[r2SCAN+rVV10] P63/mmc Ti2AlC(0001) on P4/nmm SrHBr(001): shortest nearest-neighbour distance across the interface = 2.64 Å, interface dipole barrier = 1.93 eV
[r2SCAN+rVV10] P4/mmm TiAlN2(001) [rock salt (100)]/Cmce Ba5Sb4(100): shortest nearest-neighbour distance across the interface = 2.82 Å, interface dipole barrier = -2.36 eV
[r2SCAN+rVV10] C2/c Bi2Se3O10(110)/Fd-3m Si(111), coincidence cell 3: shortest nearest-neighbour distance across the interface = 1.65 Å
[r2SCAN+rVV10] P6222 NbSi2(10-10) on P42/nmc HfO2(101): shortest nearest-neighbour distance across the interface = 2.00 Å, interface dipole barrier = -0.463 eV
[r2SCAN+rVV10] Fm-3m NbN(100) on I-42d MgGeAs2(101): shortest nearest-neighbour distance across the interface = 2.13 Å, interface dipole barrier = -0.767 eV
[r2SCAN+rVV10] P6/mmm NdGa2(10-12)/Fm-3m LiF(100): shortest nearest-neighbour distance across the interface = 2.52 Å, interface dipole barrier = 0.890 eV
[r2SCAN+rVV10] P-6m2 NbN(10-10)/P42/mnm CoF2(110): shortest nearest-neighbour distance across the interface = 2.16 Å, interface dipole barrier = -0.763 eV
[r2SCAN+rVV10] Fm-3m ScSe(100)/Immm Li2PdO2(001): shortest nearest-neighbour distance across the interface = 1.85 Å, interface dipole barrier = -0.134 eV